Calculated properties

According to HSE06+D3, a two-dimensional crystal of Sn₂TeS₆ in P3̄1m, No. 162 (2 layers) has an ionization potential (IP) of 6.41 eV.
At the RS-DDH level, Vac_Na× in Rb₅NaO₂Te in P4/mmm, No. 123 (36-atom cell) shows a net spin magnetic moment per cell of 1 Bohr magnetons and a largest single-site spin moment (m_max) of 0.573 Bohr magnetons.
According to PET-OMat-S (machine-learned potential), HgZn2SSe2 in Imm2 has a Hill-averaged shear modulus GH of 23.21 GPa, a Young's modulus (Voigt–Reuss–Hill average) of 60.91 GPa, a Poisson's ratio (Hill) of 0.312, a longitudinal sound speed in the polycrystalline material of 3.809 km s⁻¹, an isotropic aggregate VS of 1.990 km s⁻¹ and a Debye temperature from elastic constants of 227.9 K.
At the r2SCAN+rVV10 level, the (110) SrGeF₆ surface in Fm3̄m, No. 225 (8.9 Å film) shows a calculated energy gap of 5.52 eV.
At the r2SCAN level, Co_Pt in Fe₃PtNi₄ in I4/mmm, No. 139 (1 in 4) shows an average DOS within approximately ±0.4 eV of the Fermi level of 0.559 states/eV per atom, a spin polarization near EF of -51.70 %, a net spin magnetic moment per cell of 50.65 Bohr magnetons and a largest single-site spin moment (m_max) of 3.108 Bohr magnetons.
According to PBEsol, the (001) surface of AgBS2 in P21 (14.2 Å film) has a CBM depth below vacuum of 4.25 eV.
At the PBEsol level, the (110) MgSc₂Ir surface in P4/mmm, No. 123 (8.8 Å film) shows a workfunction of 3.62 eV.
At the r2SCAN level, TiAgAl₂ in I4̄m2, No. 119 shows a volume per atom of 16.2 A^3/atom.
According to r2SCAN, Zr_Ti in Ti₂InS in R3̄m, No. 166 (1 in 14) has a substitution energy E_sub of -0.25 eV.
At the r2SCAN level, NaTi₅Se₈ in C2/m, No. 12 shows an a-axis lattice constant of 19.00 Å, a b of 3.597 Å and a unit-cell edge length c of 9.025 Å.
According to RS-DDH, a neutral Rb interstitial in RbHS in R3m (36-atom cell) has a calculated widest gap in the density of states around EF of 3.784 eV and a largest single-site spin moment (m_max) of 0.087 Bohr magnetons.
At the PBEsol level, Al_Zn in Zr₃IrRhAuZn₃ in P3, No. 143 (1 in 9) shows an average DOS within approximately ±0.4 eV of the Fermi level of 0.584 states/eV per atom.